First-principles data

1. a-InZnO (In:Zn = 2:1), In atom (bonded to 6 O; 3.66 Å from the defect) at interstitial H (charge -1; as H on metal; nearest metals Zn at 1.6 Å, Zn at 2.2 Å, Zn at 2.7 Å, In at 2.8 Å and Zn at 3.0 Å): DFT (r2SCAN) (remark: not checked against measurements; a learned potential made the glass; usually not the lowest form at this charge; includes a lasting rearrangement of the glass; without the cell's charged background, about 0.2 eV higher per unit of positive charge; with the core hole its sign may differ) In 1s BE shift (initial state only) vs. mean In BE of the defect-free film -0.15 eV, initial-state In 1s core-level binding energy shift relative to the same atom in the defect-free structure -0.08 eV
2. a-InZnO (In:Zn = 5:1), In atom (neighbours O at 2.00, 2.05, 2.09 and 2.13 Å; nearest metal Zn at 3.16 Å; 3.96 Å from the defect) at interstitial H (charge +1; as a hydroxyl; nearest metals In at 2.6 Å, In at 2.7 Å, In at 2.8 Å, In at 2.9 Å and In at 3.1 Å): DFT (r2SCAN) (remark: not checked against measurements; a learned potential made the glass; without the cell's charged background, about 0.2 eV higher per unit of positive charge; with the core hole its sign may differ) In 1s BE shift (initial state only) vs. mean In BE of the defect-free film 0.12 eV, initial-state In 1s core-level binding energy shift relative to the same atom in the defect-free structure 0.34 eV
3. amorphous form of In2O3, In atom (neighbours O at 2.11, 2.15, 2.16, 2.17, 2.18 and 2.32 Å; nearest metal In at 2.95 Å; 2.38 Å from the defect) at interstitial H (charge +1; as a hydroxyl; nearest metals In at 2.4 Å, In at 2.7 Å, In at 2.7 Å, In at 2.8 Å and In at 2.8 Å): DFT (r2SCAN) (remark: not checked against measurements; a learned potential made the glass; without the cell's charged background, about 0.2 eV higher per unit of positive charge; with the core hole its sign may differ) In 1s BE shift (initial state only) vs. mean In BE of the defect-free film -0.15 eV, initial-state In 1s core-level binding energy shift relative to the same atom in the defect-free structure 0.34 eV
4. a-InGaO (In:Ga = 3:1), In atom (bonded to 5 O; 2.86 Å from the defect) at interstitial H (charge +1; as a hydroxyl; nearest metals In at 2.6 Å, Ga at 2.6 Å, Ga at 2.7 Å, In at 2.9 Å and In at 2.9 Å): DFT (r2SCAN) (remark: not checked against measurements; a learned potential made the glass; without the cell's charged background, about 0.2 eV higher per unit of positive charge; with the core hole its sign may differ) In 1s BE shift (initial state only) vs. mean In BE of the defect-free film 0.41 eV, initial-state In 1s core-level binding energy shift relative to the same atom in the defect-free structure 0.17 eV
5. amorphous InGaZnO_x (In/Ga/Zn molar ratio 5/1/6), In atom (neighbours O at 2.09, 2.11, 2.25 and 2.26 Å; H at 1.82 Å; nearest metal Zn at 2.86 Å; 1.82 Å from the defect) at an O vacancy with one H 2.4 Å away (charge -1; as H on metal; the missing O was bonded to 1 In and 2 Zn; the metals nearest to the vacant site are Zn at 1.5 Å, Zn at 1.6 Å, In at 2.4 Å, Zn at 2.8 Å and Zn at 2.9 Å): DFT (r2SCAN) (remark: not checked against measurements; a learned potential made the glass; it may ionize in a larger cell; metals trap two of the electrons, and in HSE06 such forms are almost never as stable as charge +1; without the cell's charged background, about 0.2 eV higher per unit of positive charge; with the core hole its sign may differ) In 1s BE shift (initial state only) vs. mean In BE of the defect-free film 0.41 eV, initial-state In 1s core-level binding energy shift relative to the same atom in the defect-free structure 0.52 eV
6. amorphous InGaZnO_x (In/Ga/Zn molar ratio 3/1/1), In atom (bonded to 6 O; 3.74 Å from the defect) at an O vacancy with one H 3.6 Å away (charge -1; as H on metal; the missing O was bonded to 3 In; the metals nearest to the vacant site are Ga at 1.7 Å, In at 1.7 Å, In at 2.3 Å, In at 3.1 Å and In at 3.1 Å): DFT (r2SCAN) (remark: not checked against measurements; a learned potential made the glass; it may ionize in a larger cell; metals trap two of the electrons, and in HSE06 such forms are almost never as stable as charge +1; without the cell's charged background, about 0.2 eV higher per unit of positive charge; with the core hole its sign may differ) In 1s BE shift (initial state only) vs. mean In BE of the defect-free film 0.28 eV, initial-state In 1s core-level binding energy shift relative to the same atom in the defect-free structure 0.03 eV
7. a-InZnO (In:Zn = 1:1), In atom (bonded to 5 O; to 6 O without the defect; 2.27 Å from the defect) at an O vacancy holding one H (charge +1; as H on metal; the missing O was bonded to 3 In and 1 Zn; nearest metals Zn at 1.8 Å, In at 2.2 Å, In at 2.3 Å, In at 2.8 Å and In at 2.9 Å): DFT (r2SCAN) (remark: not checked against measurements; a learned potential made the glass; without the cell's charged background, about 0.2 eV higher per unit of positive charge; with the core hole its sign may differ) In 1s BE shift (initial state only) vs. mean In BE of the defect-free film 0.38 eV, initial-state In 1s core-level binding energy shift relative to the same atom in the defect-free structure 0.40 eV
8. a-InGaO (In:Ga = 1:1), In atom (bonded to 5 O; 3.44 Å from the defect) at interstitial H (charge -1; as a hydroxyl; nearest metals Ga at 2.4 Å, In at 2.7 Å, In at 2.8 Å, Ga at 3.0 Å and Ga at 3.1 Å): DFT (r2SCAN) (remark: not checked against measurements; a learned potential made the glass; it may ionize in a larger cell; metals trap two of the electrons, and in HSE06 such forms are almost never as stable as charge +1; without the cell's charged background, about 0.2 eV higher per unit of positive charge; with the core hole its sign may differ) In 1s BE shift (initial state only) vs. mean In BE of the defect-free film -0.09 eV, initial-state In 1s core-level binding energy shift relative to the same atom in the defect-free structure 0.11 eV
9. a-InGaO (In:Ga = 2:1), In atom (with a share of the trapped electrons; neighbours O at 2.17, 2.21, 2.23, 2.34 and 2.37 Å; nearest metal Ga at 3.08 Å; 1.86 Å from the defect) at an O vacancy (charge 0; the missing O was bonded to 2 In and 1 Ga; nearest metals Ga at 1.5 Å, In at 1.9 Å, In at 2.4 Å, In at 3.2 Å and Ga at 3.3 Å): DFT (r2SCAN) (remark: not checked against measurements; a learned potential made the glass; with the core hole its sign may differ) In 1s BE shift (initial state only) vs. mean In BE of the defect-free film 0.17 eV, initial-state In 1s core-level binding energy shift relative to the same atom in the defect-free structure 0.54 eV
10. a-InGaO (In:Ga = 1:2), In atom (bonded to 6 O; 2.46 Å from the defect) (the lower in shift of 2 such) at interstitial H (charge +1; as a hydroxyl; nearest metals In at 2.5 Å, In at 2.5 Å, In at 2.7 Å, Ga at 2.7 Å and Ga at 2.7 Å): DFT (r2SCAN) (remark: not checked against measurements; a learned potential made the glass; without the cell's charged background, about 0.2 eV higher per unit of positive charge; with the core hole its sign may differ) In 1s BE shift (initial state only) vs. mean In BE of the defect-free film 0.10 eV, initial-state In 1s core-level binding energy shift relative to the same atom in the defect-free structure 0.12 eV
11. amorphous InGaZnO_x (In/Ga/Zn molar ratio 2/1/2), In atom (bonded to 7 O; 3.79 Å from the defect) at an O vacancy holding one H (charge +1; as H on metal; the missing O was bonded to 1 Ga and 3 Zn; nearest metals Zn at 2.0 Å, Zn at 2.2 Å, Ga at 2.3 Å, Zn at 2.7 Å and Zn at 3.3 Å): DFT (r2SCAN) (remark: not checked against measurements; a learned potential made the glass; without the cell's charged background, about 0.2 eV higher per unit of positive charge; with the core hole its sign may differ) In 1s BE shift (initial state only) vs. mean In BE of the defect-free film -0.01 eV, initial-state In 1s core-level binding energy shift relative to the same atom in the defect-free structure 0.04 eV
12. a-InZnO (In:Zn = 1:2), In atom (bonded to 6 O; 3.44 Å from the defect) at an O vacancy (charge +2; the missing O was bonded to 2 In and 2 Zn; nearest metals Zn at 1.7 Å, In at 2.2 Å, In at 2.3 Å, Zn at 2.9 Å and Zn at 3.2 Å): DFT (r2SCAN) (remark: not checked against measurements; a learned potential made the glass; without the cell's charged background, about 0.2 eV higher per unit of positive charge; with the core hole its sign may differ) In 1s BE shift (initial state only) vs. mean In BE of the defect-free film 0.37 eV, initial-state In 1s core-level binding energy shift relative to the same atom in the defect-free structure 0.16 eV